{"formula": "amorphous In-Zn oxide (In:Zn = 1:2)", "case": "O atom (neighbours Zn at 1.92 Å (which has 4 O), In at 2.08 Å (4 O), In at 2.15 Å (5 O), Zn at 2.19 Å (5 O); 3.19 Å from the defect) at interstitial H (charge -1; as H on metal; nearest metals In at 1.8 Å, Zn at 1.9 Å, Zn at 2.1 Å, In at 2.9 Å and In at 2.9 Å)", "xc": "HSE06 on r²SCAN geometries", "remark": "such values missed their lab check; a learned potential made the glass; usually not the lowest form at this charge; the sign means little, as η is near 1", "C_Q (e²qQ/h) of ¹⁷O [MHz]": -1.56, "electric field gradient asymmetry parameter": 0.91}
{"formula": "amorphous Ga-Zn mixed oxide with a molar Ga-to-Zn ratio of 1:2", "case": "O atom (bonded to 1 Ga and 2 Zn; 2.86 Å from the defect) at an O vacancy holding one H (charge +1; as H on metal; the missing O was bonded to 1 Ga and 3 Zn; nearest metals Zn at 1.8 Å, Zn at 1.9 Å, Zn at 2.8 Å, Ga at 3.0 Å and Zn at 3.2 Å)", "xc": "HSE06 on r²SCAN geometries", "remark": "such values missed their lab check; a learned potential made the glass; includes a lasting rearrangement of the glass", "C_Q (e²qQ/h) of ¹⁷O [MHz]": 5.39}
{"formula": "amorphous In-Ga mixed oxide with a molar In-to-Ga ratio of 1:2", "case": "O atom (bonded to 3 Ga at 1.80 to 2.22 Å), defect-free quenched configuration #3", "xc": "HSE06 on r²SCAN geometries", "remark": "such values missed their lab check; a learned potential made the glass", "C_Q (e²qQ/h) of ¹⁷O [MHz]": 5.16}
{"formula": "amorphous oxide with a metal composition of In:Ga:Zn = 2:3:1", "case": "O atom (bonded to 1 In, 1 Ga and 1 Zn; 2.93 Å from the defect) at interstitial H (charge -1; as a hydroxyl; nearest metals Ga at 2.3 Å, Ga at 2.4 Å, In at 2.7 Å, In at 2.8 Å and In at 3.0 Å)", "xc": "r2SCAN meta-GGA", "remark": "such values missed their lab check; a learned potential made the glass; metals trap two of the electrons, and in HSE06 such forms are almost never as stable as charge +1; includes a lasting rearrangement of the glass", "C_Q (e²qQ/h) of ¹⁷O [MHz]": 4.96, "electric field gradient asymmetry parameter": 0.27}
{"formula": "Ga2O3 in the amorphous phase", "case": "O atom (bonded to 3 Ga; 2.81 Å from the defect) at interstitial H (charge +1; as a hydroxyl; nearest metals Ga at 2.5 Å, Ga at 2.5 Å, Ga at 2.6 Å, Ga at 2.8 Å and Ga at 2.8 Å)", "xc": "LAK on r²SCAN geometries", "remark": "such values missed their lab check; a learned potential made the glass", "C_Q (e²qQ/h) of ¹⁷O [MHz]": -3.90}
{"formula": "amorphous oxide with a metal composition of In:Ga:Zn = 2:1:3", "case": "O atom (bonded to 1 Ga and 2 Zn at 1.86 to 1.92 Å), defect-free quenched configuration #3", "xc": "HSE06 on r²SCAN geometries", "remark": "such values missed their lab check; a learned potential made the glass", "C_Q (e²qQ/h) of ¹⁷O [MHz]": 4.44}
{"formula": "amorphous oxide with a metal composition of In:Ga:Zn = 1:4:1", "case": "O atom (bonded to 3 Ga; 2.87 Å from the defect) at an O vacancy (charge 0; the missing O was bonded to 3 Ga; nearest metals Ga at 1.4 Å, Ga at 1.7 Å, Ga at 2.0 Å, Ga at 3.3 Å and Ga at 3.7 Å)", "xc": "r2SCAN meta-GGA", "remark": "such values missed their lab check; a learned potential made the glass; includes a lasting rearrangement of the glass", "C_Q (e²qQ/h) of ¹⁷O [MHz]": 5.54, "electric field gradient asymmetry parameter": 0.34}
{"formula": "amorphous oxide with a metal composition of In:Ga:Zn = 1:1:2", "case": "O atom (bonded to 1 In and 3 Zn; 3.49 Å from the defect) at interstitial H (charge +1; as a hydroxyl; nearest metals Zn at 2.4 Å, Zn at 2.6 Å, Ga at 2.6 Å, In at 2.8 Å and Ga at 2.8 Å)", "xc": "LAK on r²SCAN geometries", "remark": "such values missed their lab check; a learned potential made the glass", "C_Q (e²qQ/h) of ¹⁷O [MHz]": 2.16}
{"formula": "amorphous oxide with a metal composition of In:Ga:Zn = 5:1:6", "case": "O atom (bonded to 3 In and 1 Zn at 2.02 to 2.18 Å), defect-free quenched configuration #6", "xc": "HSE06 on r²SCAN geometries", "remark": "such values missed their lab check; a learned potential made the glass", "C_Q (e²qQ/h) of ¹⁷O [MHz]": 2.24}
{"formula": "amorphous In-Zn mixed oxide with a molar In-to-Zn ratio of 5:1", "case": "O atom (bonded to 2 In and 2 Zn; 3.42 Å from the defect) at an O vacancy holding two H (charge 0; as two H on metals; the missing O was bonded to 2 In and 1 Zn; nearest metals Zn at 1.9 Å, In at 2.2 Å, In at 2.4 Å, Zn at 3.2 Å and In at 3.4 Å)", "xc": "LAK on r²SCAN geometries", "remark": "such values missed their lab check; a learned potential made the glass; the structure isn't a minimum in HSE06", "C_Q (e²qQ/h) of ¹⁷O [MHz]": 3.30}
{"formula": "amorphous Ga-Zn mixed oxide with a molar Ga-to-Zn ratio of 5:1", "case": "O atom (bonded to 2 Ga and 1 Zn; 3.71 Å from the defect) at an O vacancy holding one H (charge -1; as H on metal; the missing O was bonded to 3 Ga; nearest metals Ga at 1.8 Å, Ga at 1.8 Å, Ga at 1.9 Å, Zn at 3.6 Å and Ga at 3.6 Å)", "xc": "HSE06 on r²SCAN geometries", "remark": "such values missed their lab check; a learned potential made the glass; metals trap two of the electrons", "C_Q (e²qQ/h) of ¹⁷O [MHz]": 5.28}
{"formula": "amorphous oxide with a metal composition of In:Ga:Zn = 3:2:1", "case": "O atom (bonded to 2 In, 1 Ga and 1 Zn at 1.94 to 2.20 Å), defect-free quenched configuration #3", "xc": "HSE06 on r²SCAN geometries", "remark": "such values missed their lab check; a learned potential made the glass", "C_Q (e²qQ/h) of ¹⁷O [MHz]": -2.72}
{"formula": "amorphous Ga-Zn oxide (Ga:Zn = 1:5)", "case": "O atom (bonded to 1 Ga and 2 Zn; 3.84 Å from the defect) at an O vacancy holding two H (charge +2; as one H on metal and a hydroxyl; the missing O was bonded to 2 Ga and 1 Zn; nearest metals Ga at 1.7 Å, Zn at 2.0 Å, Ga at 2.9 Å, Zn at 3.0 Å and Ga at 3.3 Å)", "xc": "HSE06 on r²SCAN geometries", "remark": "such values missed their lab check; a learned potential made the glass", "C_Q (e²qQ/h) of ¹⁷O [MHz]": 5.06}
{"formula": "amorphous In-Ga oxide (In:Ga = 2:1)", "case": "O atom (bonded to 2 In and 2 Ga at 1.89 to 2.31 Å), defect-free, quenched sample 6", "xc": "r2SCAN meta-GGA", "remark": "such values missed their lab check; a learned potential made the glass", "C_Q (e²qQ/h) of ¹⁷O [MHz]": 2.42, "electric field gradient asymmetry parameter": 0.13}
{"formula": "amorphous In-Zn mixed oxide with a molar In-to-Zn ratio of 1:3", "case": "O atom (bonded to 1 In and 3 Zn; 3.11 Å from the defect) at interstitial H (charge -1; as a hydroxyl; nearest metals Zn at 2.5 Å, Zn at 2.6 Å, Zn at 2.7 Å, Zn at 2.7 Å and Zn at 2.8 Å)", "xc": "r2SCAN meta-GGA", "remark": "such values missed their lab check; a learned potential made the glass; it may ionize in a larger cell; metals trap two of the electrons, and in HSE06 such forms are almost never as stable as charge +1; includes a lasting rearrangement of the glass", "C_Q (e²qQ/h) of ¹⁷O [MHz]": 1.98, "electric field gradient asymmetry parameter": 0.86}
{"formula": "amorphous oxide with a metal composition of In:Ga:Zn = 4:1:1", "case": "O atom (bonded to 4 In at 2.05 to 2.39 Å), defect-free quenched configuration #7", "xc": "r2SCAN meta-GGA", "remark": "such values missed their lab check; a learned potential made the glass", "C_Q (e²qQ/h) of ¹⁷O [MHz]": 2.01, "electric field gradient asymmetry parameter": 0.74}
{"formula": "amorphous In-Zn mixed oxide with a molar In-to-Zn ratio of 1:1", "case": "O atom (bonded to 2 In and 2 Zn; 3.04 Å from the defect) at an O vacancy with one H 2.0 Å away (charge -1; as H on metal; the missing O was bonded to 3 In and 1 Zn; the metals nearest to the vacant site are Zn at 1.5 Å, In at 2.0 Å, In at 2.3 Å, In at 2.8 Å and In at 3.0 Å)", "xc": "HSE06 on r²SCAN geometries", "remark": "such values missed their lab check; a learned potential made the glass; it may ionize in a larger cell; metals trap two of the electrons, and in HSE06 such forms are almost never as stable as charge +1", "C_Q (e²qQ/h) of ¹⁷O [MHz]": 2.95}
{"formula": "In2O3 in the amorphous phase", "case": "O atom (bonded to 3 In; 3.33 Å from the defect) at interstitial H (charge +1; as a hydroxyl; nearest metals In at 2.4 Å, In at 2.7 Å, In at 2.7 Å, In at 2.8 Å and In at 2.8 Å)", "xc": "LAK on r²SCAN geometries", "remark": "such values missed their lab check; a learned potential made the glass", "C_Q (e²qQ/h) of ¹⁷O [MHz]": 4.15}
{"formula": "amorphous oxide with a metal composition of In:Ga:Zn = 1:2:1", "case": "O atom (bonded to 3 Ga; 3.68 Å from the defect) at an O vacancy with one H 3.9 Å away (charge -1; as H on metal; the missing O was bonded to 1 In, 2 Ga and 1 Zn; the metals nearest to the vacant site are Ga at 1.8 Å, In at 2.0 Å, In at 2.2 Å, Zn at 2.5 Å and In at 3.2 Å)", "xc": "HSE06 on r²SCAN geometries", "remark": "such values missed their lab check; a learned potential made the glass; the structure isn't a minimum in HSE06; metals trap two of the electrons, and in HSE06 such forms are almost never as stable as charge +1", "C_Q (e²qQ/h) of ¹⁷O [MHz]": 5.60}
{"formula": "amorphous Ga-Zn mixed oxide with a molar Ga-to-Zn ratio of 1:1", "case": "O atom (bonded to 2 Ga and 2 Zn at 1.91 to 2.25 Å), defect-free quenched configuration #8", "xc": "r2SCAN meta-GGA", "remark": "such values missed their lab check; a learned potential made the glass", "C_Q (e²qQ/h) of ¹⁷O [MHz]": 3.72, "electric field gradient asymmetry parameter": 0.52}
{"formula": "amorphous In-Ga mixed oxide with a molar In-to-Ga ratio of 1:5", "case": "O atom (bonded to 3 Ga at 1.82 to 2.02 Å), defect-free quenched configuration #7", "xc": "r2SCAN meta-GGA", "remark": "such values missed their lab check; a learned potential made the glass", "C_Q (e²qQ/h) of ¹⁷O [MHz]": 4.79, "electric field gradient asymmetry parameter": 0.74}
{"formula": "amorphous In-Ga mixed oxide with a molar In-to-Ga ratio of 3:1", "case": "O atom (bonded to 1 In and 2 Ga; 2.64 Å from the defect) at an O vacancy (charge +2; the missing O was bonded to 3 In and 1 Ga; nearest metals In at 2.0 Å, In at 2.0 Å, Ga at 2.2 Å, In at 2.6 Å and Ga at 3.7 Å)", "xc": "LAK on r²SCAN geometries", "remark": "such values missed their lab check; a learned potential made the glass", "C_Q (e²qQ/h) of ¹⁷O [MHz]": 4.82}
{"formula": "amorphous In-Ga-Zn oxide (In:Ga:Zn = 1:3:6)", "case": "O atom (bonded to 4 Zn; 2.77 Å from the defect) at an O vacancy (charge 0; the missing O was bonded to 1 Ga and 3 Zn; nearest metals Ga at 1.6 Å, Zn at 1.7 Å, Zn at 1.8 Å, Zn at 2.7 Å and Zn at 3.0 Å)", "xc": "r2SCAN meta-GGA", "remark": "such values missed their lab check; a learned potential made the glass", "C_Q (e²qQ/h) of ¹⁷O [MHz]": -2.91, "electric field gradient asymmetry parameter": 0.53}
{"formula": "amorphous Ga-Zn mixed oxide with a molar Ga-to-Zn ratio of 2:1", "case": "O atom (bonded to 2 Ga and 1 Zn at 1.87 to 1.96 Å), defect-free quenched configuration #6", "xc": "HSE06 on r²SCAN geometries", "remark": "such values missed their lab check; a learned potential made the glass", "C_Q (e²qQ/h) of ¹⁷O [MHz]": 5.48}
{"formula": "amorphous oxide with a metal composition of In:Ga:Zn = 1:3:2", "case": "O atom (bonded to 3 Ga; 3.02 Å from the defect) at interstitial H (charge -1; as a hydroxyl; nearest metals Zn at 2.7 Å, Ga at 2.7 Å, Ga at 2.9 Å, In at 2.9 Å and Ga at 3.2 Å)", "xc": "LAK on r²SCAN geometries", "remark": "such values missed their lab check; a learned potential made the glass; metals trap two of the electrons, and in HSE06 such forms are almost never as stable as charge +1", "C_Q (e²qQ/h) of ¹⁷O [MHz]": 5.40}
{"formula": "amorphous In-Zn mixed oxide with a molar In-to-Zn ratio of 1:5", "case": "O atom (bonded to 2 In and 2 Zn; 2.94 Å from the defect) at interstitial H (charge -1; as a hydroxyl; nearest metals Zn at 2.3 Å, Zn at 2.3 Å, Zn at 2.6 Å, In at 2.6 Å and In at 2.6 Å)", "xc": "LAK on r²SCAN geometries", "remark": "such values missed their lab check; a learned potential made the glass; metals trap two of the electrons, and in HSE06 such forms are almost never as stable as charge +1", "C_Q (e²qQ/h) of ¹⁷O [MHz]": 3.10}
{"formula": "amorphous In-Zn mixed oxide with a molar In-to-Zn ratio of 2:1", "case": "O atom (bonded to 4 In; 2.56 Å from the defect) at interstitial H (charge -1; as H on metal; nearest metals In at 1.8 Å, In at 1.9 Å, Zn at 2.9 Å, In at 3.0 Å and In at 3.2 Å)", "xc": "LAK on r²SCAN geometries", "remark": "such values missed their lab check; a learned potential made the glass; usually not the lowest form at this charge", "C_Q (e²qQ/h) of ¹⁷O [MHz]": -2.43}
{"formula": "amorphous In-Ga oxide (In:Ga = 1:1)", "case": "O atom (bonded to 2 In and 1 Ga at 1.81 to 2.17 Å) (the higher in coupling of 2 such), defect-free, quenched sample 7", "xc": "HSE06 on r²SCAN geometries", "remark": "such values missed their lab check; a learned potential made the glass", "C_Q (e²qQ/h) of ¹⁷O [MHz]": 5.64}
{"formula": "amorphous oxide with a metal composition of In:Ga:Zn = 3:1:1", "case": "O atom (bonded to 3 In and 1 Zn at 1.87 to 2.27 Å), defect-free quenched configuration #7", "xc": "r2SCAN meta-GGA", "remark": "such values missed their lab check; a learned potential made the glass", "C_Q (e²qQ/h) of ¹⁷O [MHz]": 2.69, "electric field gradient asymmetry parameter": 0.87}
{"formula": "amorphous oxide with a metal composition of In:Ga:Zn = 3:1:2", "case": "O atom (bonded to 2 In and 1 Zn; 2.80 Å from the defect) at an O vacancy holding one H (charge -1; as H on metal; the missing O was bonded to 1 In and 3 Zn; nearest metals Zn at 1.7 Å, Zn at 1.9 Å, In at 2.0 Å, Zn at 2.1 Å and Zn at 3.3 Å)", "xc": "r2SCAN meta-GGA", "remark": "such values missed their lab check; a learned potential made the glass; it may ionize in a larger cell; metals trap two of the electrons, and in HSE06 such forms are almost never as stable as charge +1", "C_Q (e²qQ/h) of ¹⁷O [MHz]": 4.96, "electric field gradient asymmetry parameter": 0.29}